{"formula": "gaseous TiCl3(OEt)", "case": "name: trichloro(ethoxo)titanium", "xc": "binary-encounter-Bethe (BEB) theory on G0W0 levels//ωB97X-D3(BJ)", "remark": "not checked against measurements", "total electron-impact ionization cross section at 12 eV [Å²]": 0.176, "total electron-impact ionization cross section at 15 eV [Å²]": 2.55, "total electron-impact ionization cross section at 20 eV [Å²]": 7.40, "total electron-impact ionization cross section at 30 eV [Å²]": 14.1, "total electron-impact ionization cross section at 50 eV [Å²]": 19.6, "total electron-impact ionization cross section at 70 eV [Å²]": 20.8}
{"formula": "gaseous IrF(CO)", "case": "name: carbonylfluoroiridium", "xc": "binary-encounter-Bethe (BEB) theory on G0W0 levels//ωB97X-D3(BJ)", "remark": "not checked against measurements", "total electron-impact ionization cross section at 12 eV [Å²]": 0.389, "total electron-impact ionization cross section at 15 eV [Å²]": 1.43, "total electron-impact ionization cross section at 20 eV [Å²]": 3.48, "total electron-impact ionization cross section at 30 eV [Å²]": 6.60, "total electron-impact ionization cross section at 50 eV [Å²]": 9.33, "total electron-impact ionization cross section at 70 eV [Å²]": 10.2}
{"formula": "gaseous SiH2Cl2", "case": "name: dichlorosilane (DCS)", "xc": "binary-encounter-Bethe (BEB) theory on G0W0 levels//ωB97X-D3(BJ)", "remark": "not checked against measurements", "total electron-impact ionization cross section at 12 eV [Å²]": 0.00779, "total electron-impact ionization cross section at 15 eV [Å²]": 1.12, "total electron-impact ionization cross section at 20 eV [Å²]": 3.80, "total electron-impact ionization cross section at 30 eV [Å²]": 7.41, "total electron-impact ionization cross section at 50 eV [Å²]": 10.1, "total electron-impact ionization cross section at 70 eV [Å²]": 10.4}
{"formula": "gaseous SF4Br", "case": "name: bromotetrafluorosulfur", "xc": "binary-encounter-Bethe (BEB) theory on Hartree-Fock orbitals with an ωB97M-V threshold", "remark": "not checked against measurements; a species has a lower, rearranged form", "total electron-impact ionization cross section at 12 eV [Å²]": 0.0349, "total electron-impact ionization cross section at 15 eV [Å²]": 0.499, "total electron-impact ionization cross section at 20 eV [Å²]": 1.71, "total electron-impact ionization cross section at 30 eV [Å²]": 4.55, "total electron-impact ionization cross section at 50 eV [Å²]": 7.69}
{"formula": "gaseous TaH2Cl3", "case": "name: trichlorodihydridotantalum", "xc": "binary-encounter-Bethe (BEB) theory on G0W0 levels//ωB97X-D3(BJ)", "remark": "not checked against measurements", "total electron-impact ionization cross section at 12 eV [Å²]": 0.140, "total electron-impact ionization cross section at 15 eV [Å²]": 2.03, "total electron-impact ionization cross section at 20 eV [Å²]": 6.13, "total electron-impact ionization cross section at 30 eV [Å²]": 11.2, "total electron-impact ionization cross section at 50 eV [Å²]": 14.9, "total electron-impact ionization cross section at 70 eV [Å²]": 15.5}
{"formula": "gaseous IrCl3(OH)", "case": "name: trichloro(hydroxo)iridium", "xc": "binary-encounter-Bethe (BEB) theory on Hartree-Fock orbitals with an ωB97M-V threshold", "remark": "not checked against measurements; its ionization threshold is unsure", "total electron-impact ionization cross section at 12 eV [Å²]": 0.153, "total electron-impact ionization cross section at 15 eV [Å²]": 1.33}
{"formula": "gaseous YCl2I", "case": "name: dichloroiodoyttrium", "xc": "binary-encounter-Bethe (BEB) theory on G0W0 levels//ωB97X-D3(BJ)", "remark": "not checked against measurements", "total electron-impact ionization cross section at 12 eV [Å²]": 0.913, "total electron-impact ionization cross section at 15 eV [Å²]": 4.03, "total electron-impact ionization cross section at 20 eV [Å²]": 8.31, "total electron-impact ionization cross section at 30 eV [Å²]": 13.2, "total electron-impact ionization cross section at 50 eV [Å²]": 16.4, "total electron-impact ionization cross section at 70 eV [Å²]": 16.6}
{"formula": "gaseous InH2(OH)", "case": "name: dihydrido(hydroxo)indium", "xc": "binary-encounter-Bethe (BEB) theory on G0W0 levels//ωB97X-D3(BJ)", "remark": "not checked against measurements", "total electron-impact ionization cross section at 12 eV [Å²]": 0.226, "total electron-impact ionization cross section at 15 eV [Å²]": 1.07, "total electron-impact ionization cross section at 20 eV [Å²]": 2.55, "total electron-impact ionization cross section at 30 eV [Å²]": 4.60, "total electron-impact ionization cross section at 50 eV [Å²]": 6.58, "total electron-impact ionization cross section at 70 eV [Å²]": 7.15}
{"formula": "gaseous AlH2(OiPr)", "case": "name: dihydrido(isopropoxo)aluminium", "xc": "binary-encounter-Bethe (BEB) theory on Hartree-Fock orbitals with an ωB97M-V threshold", "remark": "not checked against measurements", "total electron-impact ionization cross section at 12 eV [Å²]": 0.209}
{"formula": "gaseous NtBu", "case": "name: tert-butylnitrene", "xc": "binary-encounter-Bethe (BEB) theory on G0W0 levels//ωB97X-D3(BJ)", "remark": "not checked against measurements", "total electron-impact ionization cross section at 12 eV [Å²]": 0.158, "total electron-impact ionization cross section at 15 eV [Å²]": 1.13, "total electron-impact ionization cross section at 20 eV [Å²]": 4.05, "total electron-impact ionization cross section at 30 eV [Å²]": 8.46, "total electron-impact ionization cross section at 50 eV [Å²]": 12.2, "total electron-impact ionization cross section at 70 eV [Å²]": 13.1}
{"formula": "gaseous GaMe2(O2CH)", "case": "name: (formato)dimethylgallium", "xc": "binary-encounter-Bethe (BEB) theory on G0W0 levels//ωB97X-D3(BJ)", "remark": "not checked against measurements", "total electron-impact ionization cross section at 12 eV [Å²]": 0.271, "total electron-impact ionization cross section at 15 eV [Å²]": 1.43, "total electron-impact ionization cross section at 20 eV [Å²]": 4.46, "total electron-impact ionization cross section at 30 eV [Å²]": 9.03, "total electron-impact ionization cross section at 50 eV [Å²]": 13.1, "total electron-impact ionization cross section at 70 eV [Å²]": 14.3}
{"formula": "gaseous ZnCl(OCH2CF3)", "case": "name: chloro(2,2,2-trifluoroethoxo)zinc", "xc": "binary-encounter-Bethe (BEB) theory on G0W0 levels//ωB97X-D3(BJ)", "remark": "not checked against measurements", "total electron-impact ionization cross section at 12 eV [Å²]": 0.105, "total electron-impact ionization cross section at 15 eV [Å²]": 1.13, "total electron-impact ionization cross section at 20 eV [Å²]": 3.49, "total electron-impact ionization cross section at 30 eV [Å²]": 7.90, "total electron-impact ionization cross section at 50 eV [Å²]": 12.5, "total electron-impact ionization cross section at 70 eV [Å²]": 14.1}